| Formula | System | Theory | Remark | Result |
|---|---|---|---|---|
| non-crystalline Ga-Zn oxide of metal composition Ga:Zn = 5:1 | Ga atom (bonded to 4 O; 3.88 Å from the defect) at interstitial H (charge -1; as a hydroxyl; nearest metals Ga at 2.3 Å, Zn at 2.4 Å, Ga at 2.6 Å, Ga at 3.1 Å and Zn at 3.2 Å) | r²SCAN | not checked against measurements; a learned potential made the glass; metals trap two of the electrons; without the cell's charged background, about 0.2 eV higher per unit of positive charge; with the core hole its sign may differ | Ga 1s binding energy shift without final-state effects, relative to the Ga average in the defect-free film 0.17 eV; initial-state contribution to the Ga 1s binding energy shift, referenced to the same atom with no defect present 0.12 eV |
| clean β-Si3N4(0001) surface | etch step *Si + *NH2 + HBr(g) → *Si-Br + NH3(g) (HBr turning NH2 into NH3; once the site has reacted with 2 HBr), simulation cell of 1.50 nm² | rev-vdW-DF2//r2SCAN+rVV10 | not checked against measurements; the surface is metastable, as it has a lower form | adsorption energy ΔE_ads of the unreacted species (more negative = more strongly bound) -0.83 eV; energy change on forming the adsorbed products from the separated reactants -2.07 eV |